Calculated properties

gas-phase dissociation Zr(MeCp)2Me(OMe) → Zr(MeCp)2Me + OCH3 | ωB97M-V//ωB97X-D3(BJ) (remark: not checked against measurements) | bond dissociation energy at 0 K: 4.33 eV